Computed values

When Sr4LaMn5O15 (C2/m) is calculated with r2SCAN+U, the m_h* (∥ b) is 0.13 mₑ, the hole effective mass at 23° from the normal to the ab plane is 0.17 mₑ and the hole eff. mass (4° from [10−1]) is 2.5 mₑ.
We ran r2SCAN+U on VO2 (vanadium dioxide) (Imm2) and found that its V–O nearest-neighbor distance is 1.68 Å.
When O6 Pm1 Se2 Tl1 (C2/c) is calculated with r2SCAN shifted to the HSE06 gap, the static index of refraction (electronic only) is 1.94, the ion-clamped dielectric constant is 3.77, the refractive index n (λ = 589 nm) is 1.99, the long-wavelength birefringence is 0.115, the Δn(589 nm) is 0.125 and the V-number is 30.
When N6 Sr3 W2 (I4/mmm) is calculated with r2SCAN, the optical reflectivity R at 450 nm is 33 %, the optical reflectivity R at 550 nm is 29 %, the optical reflectivity R at 633 nm is 27 % and the optical reflectivity R at 650 nm is 27 %.
We ran r2SCAN+rVV10 shifted to the HSE06 gap on PbSe2 (lead diselenide) (C2/m) and found that its static index of refraction (electronic only) is 3.26, its ion-clamped dielectric constant is 10.7, its refractive index n (λ = 589 nm) is 3.68, its long-wavelength birefringence is 0.460, its Δn(589 nm) is 0.838 and its threshold energy for direct absorption of 1 per micrometer is 1.15 eV.
When Cu2ZnZrS4 (I-42m) is calculated with r2SCAN shifted to the HSE06 gap, the static index of refraction (electronic only) is 2.70, the ion-clamped dielectric constant is 7.30, the refractive index n (λ = 589 nm) is 3.02, the long-wavelength birefringence is 0.074, the Δn(589 nm) is 0.120 and the threshold energy for direct absorption of 1 per micrometer is 2.43 eV.
When In1 Pt4 Sn3 Sr2 (P-4m2) is calculated with r2SCAN, the formation enthalpy is -0.8 eV atom⁻¹.
When Cr3 Mn1 Na3 S8 (R-3m) is calculated with r2SCAN shifted to the HSE06 gap, the refractive index at 589 nm (E ⊥ c) is 3.31 and the refractive index along the c axis at 589 nm is 2.70.